Computed values

Q: What does DFT (PBEsol) give for a neutral Te interstitial in La3Bi2Te (Immm) (30-atom cell, from the pure elements)?
A: The E_f is 1.6 eV.

Q: What does DFT (PBEsol) give for RhCo6Ni2Al3 (Fmmm) (remark: doubtful: it relaxed to a cell whose proportions differ from the given one's by over 8%)?
A: The D(E) averaged from about 0.4 eV below to about 0.4 eV above E_F is 1.195 states/eV per atom, the spin polarisation of the electronic states near the Fermi level is -45.89 % and the maximum local spin moment is 1.321 Bohr magnetons.

Task: estimate the DFT (PBEsol) result for SrY4Se5 (R-3m).
Answer: D(E) averaged from about 0.4 eV below to about 0.4 eV above E_F 0.406 states/eV per atom, G_VRH 33.80 GPa, Young's modulus E in the Hill approximation 88.29 GPa, elastic stiffness constant C11 118.9 GPa, elastic stiffness constant C12 47.20 GPa and elastic stiffness constant C13 61.22 GPa

Task: estimate the HSE06 hybrid DFT result for Fe at the Mn position in Rb2MnSe2 (Ibam) (site fraction 1/6) (remark: not the ground state).
Answer: computed largest energy gap near the Fermi level 2.580 eV, computed E_LUMO − E_HOMO 2.580 eV, total spin moment m_s of the cell 29 Bohr magnetons and maximum local spin moment 4.524 Bohr magnetons

Task: estimate the r2SCAN meta-GGA result for the (101) surface of Sc3Ru2Pt (P4/mmm) (12.2 Å film).
Answer: D(E) averaged from about 0.2 eV below to about 0.2 eV above E_F 0.446 states/eV per atom

Q: What does HSE06 hybrid DFT give for PbSn2ZnSe3S (P1) (remark: doubtful: it includes the strain energy of another functional's geometry)?
A: The ΔH_mix relative to PbSn2ZnS4 (Cm) and PbSn2ZnSe4 (Cm) is 5.014 meV per atom.

Q: What does HSE12 give for ordered PbS0.2Te0.4Se0.4 (Imm2) (remark: doubtful: it includes the strain energy of another functional's geometry)?
A: The ΔH_mix relative to Pb5SSe4 (Immm) and Pb5STe4 (Immm) is 17.34 meV per atom.

Task: estimate the r²SCAN+rVV10 result for dittmarite-type KH2CoPO5.
Answer: maximum local spin moment 2.652 Bohr magnetons

Task: estimate the r2SCAN meta-GGA result for LaNiGa (P6_3/mmc).
Answer: D(E) averaged from about 0.2 eV below to about 0.2 eV above E_F 0.905 states/eV per atom

Task: estimate the SevenNet-0 (machine-learned potential) result for the (110) surface plane of TiRuCoAl (F-43m) (film thickness 4.2 Å).
Answer: specific surface energy 1.8 J/m²

Task: estimate the HSEsol result for vanadium at the Zr position in Zr3Mo3N4 (R32) (site fraction 1/12).
Answer: D(E) averaged from about 0.4 eV below to about 0.4 eV above E_F 0.376 states/eV per atom

Q: What does HISS give for GdAlF6 (Fm-3m)?
A: The maximum local spin moment is 6.912 Bohr magnetons.